## MnB4 (manganese tetraboride) (Immm, No. 71), +4.5% shear strain between [001] and [100]
v2-sregTM results
N(E) within ~0.2 eV of E_F: 0.117 states/eV per atom
spin polarization around the Fermi energy: -21.11 %
largest local magnetic moment (spin contribution): 0.621 Bohr magnetons

## InGa2 (I4/mmm), +1% biaxial strain in the (001) plane
BEEF-vdW results
calculated energy gap: 0.00 eV

## ordered Cs1.5Na1.5P (P3m1, No. 156)
MACE-MPA-0 (machine-learned potential) results
min. optical phonon freq. at Γ (imag. as negative): 19.41 cm⁻¹

## SnS2 (stannic sulfide) (Fd-3m, No. 227)
DFT (LDA) results
directional harmonic mean hole mass ⟨1/m_h*⟩⁻¹: 0.877 mₑ

## Sr3NiO4 (R-3c, No. 167)
MACE-MPA-0 (machine-learned potential) results
VRH shear modulus G: 43.31 GPa
aggregate Young's modulus Y (VRH): 110.9 GPa
C11: 151.2 GPa
C12: 60.69 GPa
C13: 50.63 GPa
C33: 134.8 GPa

## ordered Sn0.5Si0.5C (Pmm2, No. 25)
DFT (LDA) results
remark: doubtful: it includes the strain energy of another functional's geometry
formation enthalpy: 0.72 eV/atom

## ordered YTe0.5S0.5 (P6_3/mmc, No. 194)
BEEF-vdW results
formation enthalpy: -1.72 eV/atom

## CuFeBi (P4/nmm, No. 129), -0.8% uniaxial strain along [001]
DFT-PBEsol results
remark: doubtful: differences from other cells or methods may come from unequal k-meshes, smearings or other settings
magnetocrystalline anisotropy K per atom (K > 0 for an easy axis): -0.234 meV atom⁻¹
magnetocrystalline anisotropy constant K (K > 0 for an easy axis): -2.241 MJ/m³

## KAg3CdC6N6 (P312, No. 149)
SevenNet-0 (machine-learned potential) results
formation enthalpy: 0.16 eV/atom

## BaPtZn3 (Pm-3m, No. 221)
DFT-PBEsol results
N(E) within ~0.2 eV of E_F: 0.492 states/eV per atom
VRH shear modulus G: 25.89 GPa
aggregate Young's modulus Y (VRH): 69.31 GPa
C11: 186.4 GPa
C12: 14.19 GPa
C44: 7.98 GPa

## AlRuNi2C (P4/mmm)
WC results
remark: doubtful: it includes the strain energy of another functional's geometry
formation enthalpy: -0.21 eV/atom

## Fe5Pt2 (C2/m, No. 12), on the lattice of Fe5Co2
PBEsol+SOC results
total magnetic moment per atom: 1.61 μB per atom

## OsRuRh8 (P2/m, No. 10), -2% biaxial strain in the (100) plane
PET-OMAD-S (machine-learned potential) results
average volume per atom: 13.1 A^3/atom

## NiAgCu2 (P2/m, No. 10)
DFT (r2SCAN) results
N(E) within ~0.2 eV of E_F: 0.484 states/eV per atom
Fermi velocity averaged over the Fermi surface: 5.310 10⁵ m/s

## ReSnTeS2Se (Cm, No. 8), +3% biaxial strain in the (010) plane
r2SCAN+D3(BJ)+SOC results
N(E) within ~0.4 eV of E_F: 0.378 states/eV per atom

## In6P3AsSb2 (P3m1)
DFT (r2SCAN) results
crystal density: 5.212 g/cm^3
mean nearest-neighbor separation: 2.618 Å
lattice parameter a: 4.349 Å
c: 21.41 Å
mean distance d_avg of the 4 nearest atoms from the In site: 2.670 Å

## CuRuTa2 (P4/mmm, No. 123)
DFT-PBEsol results
average volume per atom: 15.0 A^3/atom

## B2 ZnY (Pm-3m)
optB88-vdW results
calculated energy gap: 0.00 eV
experiment: band gap = 0 eV (a metal, no gap)

## CaRhSe3 (Cmcm, No. 63)
DFT-PBEsol results
average volume per atom: 20.2 A^3/atom

## Ba2Pt4GeSb3 (P-4m2, No. 115)
MACE-MPA-0 (machine-learned potential) results
remark: without LO-TO splitting
maximum zone-center phonon frequency (no LO-TO splitting): 158 cm⁻¹

## AuCu3-type PuAl3, +3% biaxial strain in the (001) plane
MACE-MPA-0 (machine-learned potential) results
average volume per atom: 20.3 A^3/atom

## CrMg2AuN (P4/mmm, No. 123)
PET-OMat-S (machine-learned potential) results
remark: not the ground state
B_0: 85 GPa

## HfNb2TiO8 (P2/m, No. 10)
vdW-DF2 results
total magnetic moment per atom: 0.12 μB per atom

## AcRuCoO6 (P-31m, No. 162)
optPBE-vdW results
total magnetic moment per atom: 0.11 μB per atom